Formula; Space group; System; Theory; Remark; Result
N_O in a-InGaZnO₄; -; substitutional on O, original coordination Ga 1.92 Å / Zn 2.00 Å / Ga 2.11 Å / In 2.25 Å; DFT (r2SCAN); "a learned potential made the glass; not checked against measurements, and a related check on crystals missed; a single hole may be bound too weakly; one site in one model; includes a lasting rearrangement of the glass"; "transition level below conduction band (0/-1) 0.90 eV; transition level above valence band (0/-1) 0.40 eV"
cubic Ag; Fm-3m, No. 225; under uniaxial tension along [111], all other stress components relaxed; DFT (PBEsol); past the first instability in r2SCAN; "true tensile stress (at 25% tensile strain) 14.5 GPa; true tensile stress (at 27.5% tensile strain) 13.6 GPa"
wurtzite AlN; P63mc; Ti on Al's site next to interstitial H, charge -2, spin 1, about Cs symmetry, nucleus: Al with 4 N at 1.84 to 1.93 Å, 3.04 Å from the atom with the most spin, mean of 2 alike; DD-PBE0 on HSE06 geometries; -; "quadrupole coupling eQVzz/h of ²⁷Al -6.23 MHz; net spin on the atom (in its Voronoi cell) 0.028 electrons"
baddeleyite (ZrO₂); -; strontium–carbon defect pair (Sr_{Zr}–C_{O}), charge +1, spin 1/2, on the O site with 3 Zr at a mean 2.09 Å, about C1 symmetry, nucleus: Sr with 6 O at 2.31 to 2.44 Å and 1 C at 2.54 Å, part of the defect, 2.54 Å from the atom with the most spin; DD-PBE0 on HSE06 geometries; this charge is never the stable one; "quadrupole coupling eQVzz/h of ⁸⁷Sr 86.6 MHz; net spin on the atom (in its Voronoi cell) 0.013 electrons"
CuAu-type In₀.₅Ga₀.₅As; -; vacancy–sulfur defect pair (V_{In}–S_{As}), In and Ga in alternate (001) planes (the real alloy is mostly random), charge -2, atom: In with 1 S at 2.58 Å and 3 As at 2.63 to 2.64 Å, 2.6 Å from the defect; r2SCAN ΔSCF; "such values missed their lab check, which had only other elements; one k-point can split like atoms by about 0.3 eV"; "core-level In 3d binding-energy shift (relative to the perfect crystal) -0.08 eV; initial-state part of the In 3d shift (relative to the perfect crystal) -0.15 eV; final-state (screening) part of the In 3d shift (relative to the perfect crystal) 0.07 eV"
theta-Al2O3; C2/m; vacancy of Al, on the Al site with 4 O neighbours at a mean 1.77 Å, net spin 2 μB at charge +1 and 3 μB at charge 0; DD-r2SCAN; "the spin is unsure; such values missed their lab check"; relaxation energy (charge +1, from the geometry of charge 0) 1.62 eV
the second transition state in the aqueous cleavage of the Si-O bond of Si(NH2)2(OH)-OSiH3 (a cluster model of silicon oxynitride) by HO2⁻ (keeping its O-O bond); -; "3 further explicit waters, etchant at 1 mol/L, associative path; at this point: H transfer"; ωB97M-V/SMD//B3LYP-D4; -; "Si-O Wiberg bond order (bond to the leaving group) 0.54; intrinsic atomic orbital charge on the central Si 1.78 e; intrinsic atomic orbital charge on the leaving O -1.05 e"
SiH2(NEt2)2 adsorbed on bare GaAs(110); -; adsorbed as the whole molecule, 0.55 per square nanometre; r2SCAN+rVV10; -; "net Bader charge on the adsorbate 0.05 e; vacuum level shift on adsorption -0.87 eV"
cubic Ga1 P1; F-43m, No. 216; Si on Ga's site at the P core of the perfect 60° dislocation, Burgers vector 1/2⟨110⟩, line along ⟨110⟩, glide plane (111), core structure: glide set, with a 5/7 ring and a single period, one defect per 15.4 Å of line; DFT (r2SCAN); "this method missed its lab check in Si; includes the potential of a charged line, which depends on the cell"; binding energy to the dislocation (positive if they attract, charge +1) 0.60 eV
initially bare MgO(100), with O replaced by 2 Cl at 5.7 per nm²; -; recoil ejection of Mg from the surface, single trajectory, Mg bonded to 6 Cl atoms of the slab and 1.42 Å lower than the highest atom, given 11.52 eV of kinetic energy along the outward normal, 1.41 nm² supercell, T = 0 K; r2SCAN molecular dynamics; -; "magnetic moment within the Mg's atomic spheres (at 44.86 fs) 0.16 μB; magnetic moment within the Mg's atomic spheres (at 55.12 fs) 0.21 μB; magnetic moment within the Mg's atomic spheres (at 64.77 fs) 0.22 μB; magnetic moment within the Mg's atomic spheres (at 77.98 fs) 0.22 μB; magnetic moment within the Mg's atomic spheres (at 93.4 fs) 0.18 μB; magnetic moment within the Mg's atomic spheres (at 107.96 fs) 0.15 μB"
bare (111)-oriented iridium surface; -; "Cl atom (in Cl2MoO; bonded to Mo, and to Ir of the surface) of the adsorbed product of the step MoO2Cl2 → MoOCl2* + O*, at a coverage of 0.98/nm²"; r2SCAN ΔSCF on r2SCAN+rVV10 geometries; "its lab check passed, but had no case like this; the product may have lower forms"; core-level Cl 2p3/2 binding energy (from the Fermi level, calibrated to one measured line) 198.64 eV
bare Cu₂O(111) surface; -; "surface Cu atom (bonded to O, and to O of the adsorbate; 0.6 Å below the adsorbate-free surface's top heavy atom) beside reacted CF3COOH (split into C2F3O2 (on Cu) and H (on O)), at a coverage of 0.81/nm²"; HSE06 ΔSCF on r2SCAN+rVV10 geometries; "its lab check passed, but had no case like this; another termination may be more stable; the surface is metastable, as it has a lower form; includes a rearrangement of the slab; its calibration, in a metal, may not carry over; other products may be lower; less sure for a transition metal in a compound"; core-level Cu 2p3/2 binding energy (from the vacuum level of the adsorbate-free surface, calibrated to one measured line) 937.64 eV
scission of Zr(CH₂)(CH₃)* into Zr(CH₃)* and CH₂* on Al-terminated ZrAl₃ (110) in the D0₂₃ (ZrAl3-type) structure; -; -; harmonic transition-state theory on RPBE//rev-vdW-DF2; the saddle has no imaginary mode on a rigid slab; "log10 of the forward rate constant in s⁻¹ (200 °C) 3.4; log10 of the forward rate constant in s⁻¹ (300 °C) 5.0; log10 of the forward rate constant in s⁻¹ (400 °C) 6.2; log10 of the backward rate constant in s⁻¹ (300 °C, per site at unit coverages) 2.1"
substitutional Cu on a Mo site at the tetragonal MoSi₂(110)/bcc Ta(110) coincidence interface; -; one solute per 1.06 nm² of interface, lattice-matched at 3:7 surface cells with a 24.7° twist, mismatch strain of 1.4% and -3.1% taken up by Ta; RPBE; "the same calculation in r2SCAN missed its lab check; an idealized interface, with no sites tried inside the Ta; the conductor would break within itself first"; Rice-Wang change in the work of separation per solute atom (negative if embrittling) (solute on the Ta fracture surface) -0.36 eV
amorphous In-Ga-Zn-O (In:Ga:Zn = 1:3:2); -; "O vacancy with one H 2.4 Å away (charge 0; as H on metal; the missing O was bonded to 2 In, 1 Ga and 1 Zn; the metals nearest to the vacant site are In at 2.0 Å, In at 2.1 Å, Ga at 2.2 Å, Zn at 2.5 Å and Zn at 3.6 Å)"; hybrid DFT (HSE06); "not checked against measurements; a learned potential made the glass"; energy relative to the mean of the two neighbouring charge states (positive if this form is never stable) 0.89 eV
α-cristobalite SiO2(101) with 4.9 single silanols per nm²; -; "reaction Ga-O-H* + LaCp3 → Ga-O-La(C5H5)2* + CpH (next cycle's ligand exchange; following O-H* + GaMe3 → O-GaMe2* + CH4 and then O-GaMe2* + H2O → O-GaMe(OH)* + CH4 and then O-GaMe(OH)* + H2O → O-Ga(OH)2* + CH4; the grafted Ga is bonded to one O and one OH of the surface), 1.63 nm² cell"; r2SCAN+rVV10; "the reference surface relaxed to a lower form; the starting fragment isn't quite the equation's"; "highest occupied level of the slab (after the step, with any gaseous product gone, relative to vacuum) -5.76 eV; lowest unoccupied level of the slab (after the step, with any gaseous product gone, relative to vacuum) -1.95 eV; change in the cell's outward dipole (after the step, with any gaseous product gone, from the surface before the step) 0.47 e Å"